DFT results

Q: What does DFT-r2SCAN give for the N–Si complex (N_i–Si_Ga) in wurtzite GaN (space group P63mc, #186) (charge +1, Cs symmetry, local vibrational mode: the 10th highest of 11, in a phonon gap) (remark: its lab check passed, but had no case like this)?
A: The change in harmonic vibrational frequency on ¹⁵N labelling of the ¹⁴N atom of the defect is -0.4 cm-1 and the harmonic vibrational frequency shift on substituting ³⁰Si for the defect's ²⁸Si is -5.6 cm-1.